Compound, Space group, Case, Functional, Remark, Result
strontium bismuth oxide (SrBi2O6), P-31m, "gold replacing bismuth, 1/6 substitution", DFT-LDA, doubtful: it includes the strain energy of another functional's geometry, ΔE_sub 3.79 eV
α-PbO2-type GeO2, Pbcn, "Li substituting for Ge, 1 in 8", r2SCAN meta-GGA, -, length of lattice vector a 4.288 angstrom; cell length b 5.430 angstrom; length of lattice vector c 4.798 angstrom; average of the 6 shortest interatomic distances from the doping site 1.997 angstrom; relative change in volume per atom 2.025 %
YFe2Ge2, I4/mmm, "Co substituting for Fe, 1 in 10", r2SCAN meta-GGA, doubtful: it includes the strain energy of another functional's geometry, ΔE_sub -0.27 eV
indium selenide (In3Se), R-3m, "(10-10) slab, film 5.7 angstroms in thickness", GGA-PBEsol, -, mean density of states in a window of roughly ±0.2 eV centred on E_F 0.435 states/eV per atom